gaseous Sn(CH2tBu)Cl3⁻, doublet, anion of: trichloro(neopentyl)tin / ωB97X-D3(BJ) / distance between the central Sn atom and a coordinating C atom 2.164 Å / distance from the Sn centre to the nearest ligand Cl atom 2.396 Å / maximum Sn–Cl distance (central atom to ligand) 2.532 Å / C-Sn-Cl bond angle (min.) 97 deg / largest C–Sn–Cl bond angle 99 deg / smallest angle between two Sn–Cl bonds at the same Sn atom 96 deg
gaseous SnMeI⁻, doublet, anion of: iodo(methyl)tin / ωB97X-D3(BJ) / Sn–C separation 2.221 Å / Sn–I separation 2.839 Å / angle subtended at Sn by C and I 92 deg
gaseous SnEt3 / PBE0-D3(BJ) / r(Sn-C) between the central atom and the ligand 2.183 Å / IAO charge on the central Sn 0.76 e / QTAIM charge on the central Sn 1.08 e
gaseous SnMeCl2⁻, singlet, anion of: dichloro(methyl)tin / ωB97X-D3(BJ) / Sn–C separation 2.195 Å / distance between the central Sn atom and a coordinating Cl atom 2.484 Å / angle subtended at Sn by C and Cl 92 deg / ∠Cl–Sn–Cl 98 deg
gaseous Sn(CH2SiMe3)Cl3 / PBE0-D3(BJ) / r(Sn-C) between the central atom and the ligand 2.111 Å / r(Sn-Cl) between the central atom and the ligand 2.316 Å / IAO charge on the central Sn 1.27 e / QTAIM charge on the central Sn 1.92 e
gaseous SnMe3(OSiH3) / PBE0-D3(BJ) / r(Sn-C) between the central atom and the ligand 2.138 Å / r(Sn-O) between the central atom and the ligand 1.987 Å / IAO charge on the central Sn 1.39 e / QTAIM charge on the central Sn 1.82 e
gaseous SnMe3(SiMe3), name: trimethyl(trimethylsilyl)tin / ωB97X-D3(BJ) / distance between the central Sn atom and a coordinating C atom 2.142 Å / Sn–Si separation 2.535 Å / ∠C–Sn–C 107 deg / angle subtended at Sn by C and Si 112 deg
gaseous SnMe3(NHiPr) / PBE0-D3(BJ) / r(Sn-C) between the central atom and the ligand 2.143 Å / r(Sn-N) between the central atom and the ligand 2.046 Å / IAO charge on the central Sn 1.27 e / QTAIM charge on the central Sn 1.74 e
gaseous SnMe3(OPh) / PBE0-D3(BJ) / r(Sn-C) between the central atom and the ligand 2.138 Å / r(Sn-O) between the central atom and the ligand 2.008 Å / IAO charge on the central Sn 1.37 e / QTAIM charge on the central Sn 1.80 e
gaseous SnMeBr2⁻, singlet, anion of: dibromo(methyl)tin / ωB97X-D3(BJ) / Sn–C separation 2.194 Å / distance between the central Sn atom and a coordinating Br atom 2.632 Å / ∠Br–Sn–Br 98 deg / angle subtended at Sn by Br and C 92 deg
gaseous SnMe2(NH2)2⁺, doublet, cation of: diamidodimethyltin / ωB97X-D3(BJ) / distance between the central Sn atom and a coordinating C atom 2.092 Å / distance between the central Sn atom and a coordinating N atom 2.065 Å / ∠C–Sn–C 130 deg / angle subtended at Sn by C and N 109 deg / ∠N–Sn–N 77 deg
gaseous SnMe3(SiCl3)⁺, doublet, cation of: trimethyl(trichlorosilyl)tin / ωB97X-D3(BJ) / distance between the central Sn atom and a coordinating C atom 2.110 Å / Sn–Si separation 2.809 Å / ∠C–Sn–C 119 deg / angle subtended at Sn by C and Si 97 deg
gaseous SnMe3(OiPr) / PBE0-D3(BJ) / r(Sn-C) between the central atom and the ligand 2.141 Å / r(Sn-O) between the central atom and the ligand 1.986 Å / IAO charge on the central Sn 1.37 e / QTAIM charge on the central Sn 1.81 e
gaseous SnMe2(OH)2 / PBE0-D3(BJ) / r(Sn-C) between the central atom and the ligand 2.125 Å / r(Sn-O) between the central atom and the ligand 1.976 Å / IAO charge on the central Sn 1.55 e / QTAIM charge on the central Sn 2.01 e
gaseous SnMeCl⁺, doublet, cation of: chloro(methyl)tin / ωB97X-D3(BJ) / Sn–C separation 2.223 Å / Sn–Cl separation 2.260 Å / angle subtended at Sn by C and Cl 109 deg
gaseous SnMe3Cl, name: chlorotrimethyltin / ωB97X-D3(BJ) / distance between the central Sn atom and a coordinating C atom 2.121 Å / Sn–Cl separation 2.348 Å / ∠C–Sn–C 114 deg / angle subtended at Sn by C and Cl 105 deg
gaseous Sn(iBu)Cl3 / PBE0-D3(BJ) / r(Sn-C) between the central atom and the ligand 2.133 Å / r(Sn-Cl) between the central atom and the ligand 2.316 Å / IAO charge on the central Sn 1.25 e / QTAIM charge on the central Sn 1.90 e
gaseous SnMe3(SiH3), name: trimethyl(silyl)tin / ωB97X-D3(BJ) / distance between the central Sn atom and a coordinating C atom 2.137 Å / Sn–Si separation 2.539 Å / ∠C–Sn–C 109 deg / angle subtended at Sn by C and Si 110 deg
gaseous SnMe(OH), name: hydroxo(methyl)tin / ωB97X-D3(BJ) / Sn–C separation 2.162 Å / Sn–O separation 1.987 Å / angle subtended at Sn by C and O 91 deg
gaseous SnMe2Br2⁻, doublet, anion of: dibromodimethyltin / ωB97X-D3(BJ) / distance between the central Sn atom and a coordinating C atom 2.160 Å / distance between the central Sn atom and a coordinating Br atom 2.718 Å / ∠Br–Sn–Br 162 deg / Br-Sn-C bond angle (min.) 95 deg / largest Br–Sn–C bond angle 96 deg / ∠C–Sn–C 106 deg
gas-phase ligand-exchange reaction SnCl4 + Al(CH3)3 → Sn(CH3)Cl3 + Al(CH3)2Cl / ωB97X-D3(BJ) / new Sn–C bond length in the first product 2.10 Å / Mayer bond order of the new Sn-C bond in the first product 1.08 / Hirshfeld charge of Sn in the first product 0.56 e / r(Al–Cl) for the bond formed in the second product 2.11 Å / Mayer's bond order for the new aluminum-chlorine bond in the second-listed product 1.14 / Hirshfeld charge of the aluminum atom in the second product 0.58 e
gaseous SnMe2Br⁺, singlet, cation of: bromodimethyltin / ωB97X-D3(BJ) / distance between the central Sn atom and a coordinating C atom 2.097 Å / Sn–Br separation 2.386 Å / Br-Sn-C bond angle (min.) 113 deg / largest Br–Sn–C bond angle 114 deg / ∠C–Sn–C 133 deg
gaseous Sn(vinyl)⁻, triplet, anion of: vinyltin / ωB97X-D3(BJ) / distance between the central Sn atom and a coordinating C atom 2.205 Å
gaseous SnEt2Cl⁻, singlet, anion of: chlorodiethyltin / ωB97X-D3(BJ) / distance between the central Sn atom and a coordinating C atom 2.222 Å / Sn–Cl separation 2.518 Å / ∠C–Sn–C 95 deg / C-Sn-Cl bond angle (min.) 93 deg / largest C–Sn–Cl bond angle 94 deg